Simulation summary

1. Mg2TiTaN4 (space group P2/m): vdW-DF-cx DOS near EF (about ±0.2 eV) 0.246 states/eV per atom
2. weberite-type La3TaO7 (space group Cmcm), -2% uniaxial strain along [010]: PET-MAD-S 1.6+D3(BJ) (machine-learned potential) volume 14.6 Å³ per atom
3. CsRhTe2 (space group R-3m): PBEsol+DMFT largest long-lived d-shell local moment in the paramagnetic state 0.034 Bohr magnetons, instantaneous d-shell moment (maximum over sites) 1.138 Bohr magnetons
4. Ca2SnSe2S (space group Imm2): HSE06 theoretical bandgap 1.76 eV
5. ordered Ba0.5Sr0.5Mg2 (space group F-43m): WC DOS near EF (about ±0.2 eV) 0.875 states/eV per atom
6. V2W (space group Fmmm): WC DOS near EF (about ±0.4 eV) 1.198 states/eV per atom
7. TlNbOBr4 (space group C2), at 1 GPa: rVV10 theoretical bandgap 0.93 eV
8. Ni2CuIn (space group P4/mmm), on the lattice of Pd2CuIn: LDA DOS near EF (about ±0.2 eV) 0.431 states/eV per atom, mean Fermi speed 3.717 10⁵ m/s, maximum local spin moment 0.000 Bohr magnetons